DFT results

At the r²SCAN level, monoclinic CeLiNp$_{2}$Se$_{4}$ (P2/m, No. 10) shows a density of states at the Fermi level with spin-orbit coupling of 0.48 per eV per atom.
At the r²SCAN level, tetragonal AuLa$_{2}$Si$_{3}$Zn$_{4}$ (P$\bar{4}$m2, No. 115) shows a density of states at the Fermi level with spin-orbit coupling of 0.23 per eV per atom.
At the r²SCAN level, Sc3HfN4 (Cmmm) shows a density of states at the Fermi level with spin-orbit coupling of 0.15 per eV per atom and a cohesive energy per atom with spin-orbit coupling (SOC) of 6.83 eV/atom.
At the r2SCAN+rVV10 level, La4BiAsTe2 (P2/m) shows a density of states at the Fermi level with spin-orbit coupling of 0.47 per eV per atom.
At the r²SCAN level, UNi2Ru (P4/mmm) shows a density of states at the Fermi level with spin-orbit coupling of 0.33 per eV per atom.
According to r²SCAN, AgSn (Cmcm) has a density of states at the Fermi level with spin-orbit coupling of 0.36 per eV per atom.
At the r²SCAN level, orthorhombic Ba$_{3}$Ga$_{9}$Pt$_{2}$ (Immm, No. 71) shows a density of states at the Fermi level with spin-orbit coupling of 0.39 per eV per atom.
According to r²SCAN, cubic Al$_{16}$Hf$_{6}$Pd$_{7}$ (Fm$\bar{3}$m, No. 225) has a density of states at the Fermi level with spin-orbit coupling of 0.23 per eV per atom.
According to r²SCAN, trigonal Be$_{3}$PdPt$_{2}$ (P$\bar{3}$m1, No. 164) has a density of states at the Fermi level with spin-orbit coupling of 0.40 per eV per atom.
At the r²SCAN level, hexagonal RuSc$_{6}$Te$_{2}$ (P$\bar{6}$2m, No. 189) shows a density of states at the Fermi level with spin-orbit coupling of 0.96 per eV per atom.
At the r2SCAN+rVV10 level, trigonal Au$_{2}$BaSb$_{2}$Sc (P$\bar{3}$m1, No. 164) shows a density of states at the Fermi level with spin-orbit coupling of 0.56 per eV per atom.
According to r²SCAN, tetragonal AgAu$_{2}$Ti (P4/mmm, No. 123) has a density of states at the Fermi level with spin-orbit coupling of 0.55 per eV per atom.
According to r²SCAN, tetragonal Ca$_{2}$Ga$_{3}$Pt$_{4}$Si (P$\bar{4}$m2, No. 115) has a density of states at the Fermi level with spin-orbit coupling of 0.46 per eV per atom.
According to r²SCAN, rhombohedral CoIr$_{2}$La$_{6}$Pd (R3, No. 146) has a density of states at the Fermi level with spin-orbit coupling of 0.68 per eV per atom.
According to r²SCAN, hexagonal HfNi$_{2}$Zn$_{3}$ (P6/mmm, No. 191) has a density of states at the Fermi level with spin-orbit coupling of 0.69 per eV per atom and a cohesive energy per atom with spin-orbit coupling (SOC) of 3.58 eV/atom.
According to r²SCAN, tetragonal AuIr$_{3}$La$_{2}$Sn$_{4}$ (P$\bar{4}$m2, No. 115) has a density of states at the Fermi level with spin-orbit coupling of 0.58 per eV per atom.
According to r²SCAN, hexagonal Ac$_{5}$Al$_{5}$Tl (P$\bar{6}$m2, No. 187) has a density of states at the Fermi level with spin-orbit coupling of 0.67 per eV per atom.
At the r²SCAN level, hexagonal BaIn$_{2}$Sn$_{2}$Sr (P6$_{3}$/mmc, No. 194) shows a density of states at the Fermi level with spin-orbit coupling of 0.11 per eV per atom.
According to r²SCAN, orthorhombic B$_{2}$IrV$_{2}$ (Pnnm, No. 58) has a density of states at the Fermi level with spin-orbit coupling of 0.49 per eV per atom and a cohesive energy per atom with spin-orbit coupling (SOC) of 6.36 eV/atom.
According to r²SCAN, Hf2Ru6B (Fm-3m) has a density of states at the Fermi level with spin-orbit coupling of 1.15 per eV per atom and a cohesive energy per atom with spin-orbit coupling (SOC) of 6.51 eV/atom.
According to r²SCAN, Ti2PdAu (P4/mmm) has a density of states at the Fermi level with spin-orbit coupling of 0.78 per eV per atom.
At the r2SCAN+rVV10 level, trigonal PSb$_{2}$Y$_{3}$ (P$\bar{3}$m1, No. 164) shows a density of states at the Fermi level with spin-orbit coupling of 0.13 per eV per atom.
At the r2SCAN+U level, Bi2CoO6 (P321) shows a density of states at the Fermi level with spin-orbit coupling of 0.34 per eV per atom.
According to r²SCAN, tetragonal Au$_{2}$InSr$_{2}$ (P4/mbm, No. 127) has a density of states at the Fermi level with spin-orbit coupling of 0.54 per eV per atom.